Computed values

Formula & Symmetry & Functional & Volume after relaxation with a machine learning potential [Å³ per atom] & MLFF-predicted E$_{form}$ after MLFF relaxation [eV atom⁻¹] & ML-potential decomposition energy (negative if stable, all structures relaxed with the same potential) [meV atom⁻¹] \\
\hline
trigonal AlPt$_3$Y$_2$ & P$\bar{3}$m1, trigonal & the learned potential PET-MAD, at its own relaxed structure and not DFT's & 20.62 & -1.218 & 99 \\
orthorhombic FeThLa$_2$Sb$_6$ & C222, orthorhombic & the learned potential PET-OMATPES, at its own relaxed structure and not DFT's & 29.00 & -0.846 & 65 \\
tetragonal Ti$_2$CdCuO$_6$ & I$\bar{4}$m2, tetragonal & the learned potential PET-MAD, at its own relaxed structure and not DFT's & 12.06 & -2.291 & 138 \\
tetragonal NbCaCsO$_4$ & I$\bar{4}$, tetragonal & the learned potential PET-MAD, at its own relaxed structure and not DFT's & 23.58 & -2.805 & 102 \\
rhombohedral Zn$_4$Nd$_2$Sb$_2$As$_3$ & R$\bar{3}$m, rhombohedral & the learned potential PET-OMat, at its own relaxed structure and not DFT's & 25.27 & -0.569 & 17 \\
monoclinic SnHf$_3$CS$_5$ & P2$_1$/m, monoclinic & the learned potential PET-MAD, at its own relaxed structure and not DFT's & 21.76 & -1.287 & 174 \\
orthorhombic CrGeF$_7$ & Imma, orthorhombic & the learned potential PET-OMATPES, at its own relaxed structure and not DFT's & 13.00 & -2.794 & -3 \\
tetragonal ThAlLiO$_4$ & I$\bar{4}$, tetragonal & the learned potential PET-MAD, at its own relaxed structure and not DFT's & 11.84 & -3.252 & 231 \\
monoclinic Ta$_4$AsTe$_5$ & C2/m, monoclinic & the learned potential PET-MAD, at its own relaxed structure and not DFT's & 26.74 & -0.425 & 44 \\
cubic Be$_7$Co$_{16}$W$_6$ & Fm$\bar{3}$m, cubic & the learned potential PET-OMATPES, at its own relaxed structure and not DFT's & 10.39 & -0.035 & 89 \\
tetragonal Ni$_2$La$_2$Li$_5$N$_4$ & I4/mmm, tetragonal & the learned potential PET-OMATPES, at its own relaxed structure and not DFT's & 14.99 & -0.755 & 2 \\
trigonal Ta$_2$BO$_2$ & P$\bar{3}$m1, trigonal & the learned potential PET-MAD, at its own relaxed structure and not DFT's & 12.29 & -1.767 & 329 \\
LaCrO2H & Pnma & the learned potential PET-OMATPES, at its own relaxed structure and not DFT's & 11.76 & -2.252 & 98 \\
orthorhombic PdMg$_2$Ba$_5$ & Fmmm, orthorhombic & the learned potential PET-MAD, at its own relaxed structure and not DFT's & 43.31 & -0.189 & 38 \\
trigonal Al$_2$LiC$_2$ & P$\bar{3}$m1, trigonal & the learned potential PET-MAD, at its own relaxed structure and not DFT's & 11.27 & 0.043 & 254 \\
Ta4NbWTe4 & C2/m & the learned potential PET-MAD, at its own relaxed structure and not DFT's & 23.11 & -0.286 & 54 \\
monoclinic CrFe$_4$Ba$_3$O$_{12}$ & C2, monoclinic & the learned potential PET-OMATPES, at its own relaxed structure and not DFT's & 16.27 & -2.194 & 4 \\
tetragonal AlLuLi$_2$O$_4$ & I$\bar{4}$2m, tetragonal & the learned potential PET-MAD, at its own relaxed structure and not DFT's & 10.15 & -2.992 & 92 \\
orthorhombic Fe$_2$BiLiO$_6$ & Fdd2, orthorhombic & the learned potential PET-OMATPES, at its own relaxed structure and not DFT's & 11.56 & -1.445 & 32 \\
orthorhombic MoUN$_2$Br$_2$ & Cmcm, orthorhombic & the learned potential PET-OMATPES, at its own relaxed structure and not DFT's & 22.35 & -1.127 & 171 \\
rhombohedral Ta$_2$Sc$_2$B$_5$C & R$\bar{3}$m, rhombohedral & the learned potential PET-MAD, at its own relaxed structure and not DFT's & 10.51 & -0.867 & 47 \\
tetragonal MgAs$_2$O$_6$ & I$\bar{4}$2m, tetragonal & the learned potential PET-MAD, at its own relaxed structure and not DFT's & 21.30 & -1.643 & 127 \\
monoclinic PaAcN$_3$ & Pc, monoclinic & the learned potential PET-MAD, at its own relaxed structure and not DFT's & 15.79 & -1.602 & 122 \\
orthorhombic RhCuBaS$_3$ & Cmcm, orthorhombic & the learned potential PET-MAD, at its own relaxed structure and not DFT's & 19.66 & -1.057 & 93 \\
monoclinic MnLiF$_4$ & P2/c, monoclinic & the learned potential PET-OMATPES, at its own relaxed structure and not DFT's & 10.48 & -2.994 & 14 \\
tetragonal Pb$_2$Cs$_3$F$_{11}$ & I4/mmm, tetragonal & the learned potential PET-MAD, at its own relaxed structure and not DFT's & 22.86 & -2.567 & 10 \\
Hf6Ni8Os8Si7 & Fm-3m & the learned potential PET-OMATPES, at its own relaxed structure and not DFT's & 13.84 & -0.628 & 60 \\
trigonal Al$_2$Co$_2$Na$_2$O$_7$ & P$\bar{3}$1m, trigonal & the learned potential PET-OMATPES, at its own relaxed structure and not DFT's & 10.14 & -2.171 & 78 \\
rhombohedral AlSbTe$_3$ & R3m, rhombohedral & the learned potential PET-MAD, at its own relaxed structure and not DFT's & 34.22 & -0.311 & 54 \\
Cs2KIrO6 & Fm-3m & the learned potential PET-MAD, at its own relaxed structure and not DFT's & 18.10 & -1.124 & 6 \\
Rh3BeAl3 & R-3 & the learned potential PET-MAD, at its own relaxed structure and not DFT's & 12.75 & -0.922 & 110 \\
trigonal IrCrScO$_6$ & P$\bar{3}$1c, trigonal & the learned potential PET-OMATPES, at its own relaxed structure and not DFT's & 10.98 & -2.032 & 67 \\